compound  symmetry  case  theory  remark  result
CdMgZnS₃  Pm  -  vdW-DF3-opt1  doubtful: it includes the strain energy of another functional's geometry  CdZn₂S₃–CdMg₂S₃ mixing energy (R3m endmembers as reference) 5.630 meV/atom
SnPo(110) slab  F-43m  d_slab = 5.1 Å  PBEsol  -  VBM depth below vacuum 4.7 eV
6R-TaSe2  R3m  -  r²SCAN+rVV10  -  electronic density of states near the Fermi level (within about 0.4 eV) 0.530 states/eV per atom
Ga₇AlN₆P₂  P3m1  neutral Alᵢ, pure-element reservoirs, 48-atom supercell  optB88-vdW  doubtful: it includes the strain energy of another functional's geometry  defect formation energy 1.6 eV